gallium(III) nitride, pair made of indium on the gallium site and the gallium vacancy (In<sub>Ga</sub>–V<sub>Ga</sub>), M<sub>tot</sub> = 3 μ_B at q = 0, M<sub>tot</sub> = 2 μ_B at q = -1
functional: DD-r2SCAN
remark: the spin is unsure; such values missed their lab check
emission width at 0 K (electron capture at charge 0): 0.37 eV
emission width at 0 K (hole capture at charge -1): 0.34 eV